At the HSE06 level, germanium at the yttrium position adjacent to hafnium at the yttrium position in C-type Y2O3 (ground-state structure at each charge state q) (remark: the supercell may bias an open shell's anisotropy; not checked against measurements) shows a slope of the formation energy with tensile biaxial strain in the (001) plane (charge -1, Fermi level at the valence band top, minimum over orientations) of -73 meV/%, a slope of the formation energy with tensile biaxial strain in the (001) plane (charge -1, Fermi level at the valence band top, maximum over orientations) of 48 meV/%, a slope of the formation energy with tensile strain under uniaxial stress along [110] (charge -1, Fermi level at the valence band top, minimum over orientations) of -53 meV/% and a slope of the formation energy with tensile strain under uniaxial stress along [110] (charge -1, Fermi level at the valence band top, maximum over orientations) of 63 meV/%.

At the PBEsol ΔSCF on r2SCAN+rVV10 geometries level, a C atom (in C5H5; bonded to H and 2 C, and to Ge of the surface) of the adsorbed product of the step MgCp2 → Mg(C5H5)* + C5H5* on bare Ge(100) slab with p(2×2) dimer buckling (adsorbed at a surface density of 0.78 × 10¹⁴ per cm²) (remark: its lab check passed, but had no case like this; the product may have lower forms) shows a core-level C 1s binding energy (from the vacuum level of the adsorbate-free surface, calibrated to one measured line) of 289.36 eV.

At the r²SCAN level, interstitial N in HfSiO4 (space group I41/amd) (remark: the spin is unsure; a lower state may be missing) shows a unpaired electrons (charge +5) of 0.0, a unpaired electrons (charge +4) of 1, a unpaired electrons (charge +3) of 0.0, a unpaired electrons (charge +1) of 0.0, a unpaired electrons (charge 0) of 1 and a unpaired electrons (charge -1) of 0.0.

At the r²SCAN level, Be on Mo's site in Mo (space group Im-3m) (remark: not checked against measurements) shows a solution energy (against bulk Be) of 0.65 eV.

According to r²SCAN, an O atom (bonded to 2 In and 1 Zn; to 3 In and 1 Zn without the defect; 3.04 Å from the defect) at an O vacancy holding two H (charge 0; as two H on metals; the missing O was bonded to 3 In and 1 Ga; nearest metals Ga at 1.8 Å, In at 2.3 Å, In at 2.4 Å, In at 2.5 Å and In at 3.6 Å) in a-InGaZnO (In:Ga:Zn = 10:1:1) (remark: such values missed their lab check; a learned potential made the glass; includes a lasting rearrangement of the glass) has a quadrupole coupling C_Q of ¹⁷O of 1.60 MHz and a field-gradient asymmetry η of 0.73.

According to r2SCAN+rVV10, the band of the O-H stretch of hydrogen-bonded OH bonded to Si (one mode per cell) at the reacting site after the step O-HfCl3* + iPrOH → O-HfCl2(OiPr)* + HCl (earlier: HfCl4 binds at O-H and loses Cl as HCl) on α-cristobalite SiO2(101) with 4.9 single silanols per nm² (1.6 nm² cell) (remark: such values missed their lab check in r2SCAN+rVV10; the product may have lower forms) has a harmonic wavenumber of 3565 cm-1 and a harmonic wavenumber with D in place of H of 2598 cm-1.

According to r2SCAN ΔSCF on r2SCAN+rVV10 geometries, an O atom (in CO; bonded to C) of reacted W(CO)6 (split into C5O5W (on Pd) and CO (on Pd)) on bare Pd(111) (coverage 0.95 per nm²) (remark: its lab check passed, but had no case like this; other products may be lower) has a core-level O 1s binding energy (from the Fermi level, calibrated to one measured line) of 530.66 eV.

According to LAK ΔSCF on r2SCAN geometries, an O atom (neighbours Ga at 1.87 Å (which has 4 O), Ga at 1.93 Å (4 O), In at 2.13 Å (6 O); 1.46 Å from the defect) at an O vacancy (charge +2; the missing O was bonded to 1 In and 2 Ga; nearest metals Ga at 1.7 Å, In at 2.4 Å, Ga at 2.9 Å, Ga at 3.0 Å and In at 3.4 Å) in a-InGaZnO (In:Ga:Zn = 3:2:1) (remark: not checked against measurements; a learned potential made the glass; includes a lasting rearrangement of the glass; without the cell's charged background, about 0.2 eV higher per unit of positive charge) has a core-level O 1s binding-energy shift (relative to its element's mean in the defect-free film) of 0.79 eV.